## orthorhombic NaLi5MgTe4 [Cmcm]
r2SCAN+rVV10 results
bulk elastic modulus: 26 GPa

## Pb3UO6 [C2/c]
PBEsol results
bulk elastic modulus: 42 GPa

## tetragonal Nb5Ge3 [I4/mcm]
PBEsol results
bulk elastic modulus: 197 GPa

## Cs2Co3Sb3 [P63/mcm]
r2SCAN+rVV10 results
bulk elastic modulus: 37 GPa